{"compound": "ZnAlSbTe", "space_group": "No. 160", "system": "uniaxial strain ∥ [1-100]: +2%", "method": "DFT-r2SCAN", "remark": "without LO-TO splitting", "highest phonon wavenumber at q = 0 (without LO–TO splitting) [cm-1]": 317}
{"compound": "TaNbCSn", "space_group": "No. 164", "method": "DFT-PBEsol", "remark": "without LO-TO splitting", "highest phonon wavenumber at q = 0 (without LO–TO splitting) [cm-1]": 670}
{"compound": "Na4BaP2", "space_group": "R-3m", "method": "DFT-PBEsol", "remark": "without LO-TO splitting", "highest phonon wavenumber at q = 0 (without LO–TO splitting) [cm-1]": 244}
{"compound": "MgYAu2Cd2", "space_group": "P-3m1", "system": "+0.5% biaxial strain in the (0001) plane", "method": "DFT-HSE06", "remark": "without LO-TO splitting", "highest phonon wavenumber at q = 0 (without LO–TO splitting) [cm-1]": 229}
{"compound": "RbCl2F", "space_group": "P4/mmm", "system": "+1% uniaxial strain along [100]", "method": "vdW-DF-C09", "remark": "without LO-TO splitting", "highest phonon wavenumber at q = 0 (without LO–TO splitting) [cm-1]": 433}
{"compound": "In2B4N3P3", "space_group": "No. 21", "method": "PET-OMAD-S (machine-learned potential)", "remark": "without LO-TO splitting", "highest phonon wavenumber at q = 0 (without LO–TO splitting) [cm-1]": 1015}
{"compound": "GaPSSe3", "space_group": "No. 1", "system": "biaxially strained by +1% in the (001) plane", "method": "DFT-PBEsol", "remark": "without LO-TO splitting", "highest phonon wavenumber at q = 0 (without LO–TO splitting) [cm-1]": 501}
{"compound": "HfRhPdAg", "space_group": "No. 47", "method": "HSE12", "remark": "without LO-TO splitting", "highest phonon wavenumber at q = 0 (without LO–TO splitting) [cm-1]": 221}